DFT results

When a bromine dopant on a sulfur site in hawleyite (cadmium sulfide) (site fraction 1/16) is calculated with GGA-PBEsol (remark: doubtful), the substitutional energy is 0.7 eV.
When a carbon dopant on a nitrogen site in Ge<sub>3</sub>N<sub>4</sub> (germanium nitride) (I-43d) (site fraction 1/16) is calculated with PBE+D3(BJ) (remark: doubtful: it includes the strain energy of another functional's geometry), the substitutional energy is 2.3 eV.
We ran PET-OMat-S+D3(BJ) (machine-learned potential) on a bismuth dopant on a hafnium site in Hf1 S6 Zr2 (P-3m1) (site fraction 1/4) and found that its substitutional energy is 4.9 eV.
When Pb substituting for Ti (site 2 of 2) in ZrTi4N5 (C2/m) (1 in 12) is calculated with GGA-PBEsol, the substitutional energy is 8.5 eV.
When B substituting for Si in SnGeSi (P-3m1) (1 in 8) is calculated with PET-OMAD-S (machine-learned potential), the substitutional energy is 1.1 eV.
We ran r²SCAN on O substituting for B in ThB2C (R-3m) (1 in 12) and found that its substitutional energy is -0.1 eV.
When a sulfur dopant on a chlorine site in Cl1 Cs1 H1 K1 (P4mm) (site fraction 1/8) is calculated with r2SCAN+D3(BJ) (remark: doubtful: it includes the strain energy of another functional's geometry), the substitutional energy is 3.2 eV.
We ran GGA-PBE on a nitrogen dopant on an oxygen site (site 1 of 3) in Ir3 O8 W1 (Cmmm) (site fraction 1/16) and found that its substitutional energy is 1.5 eV.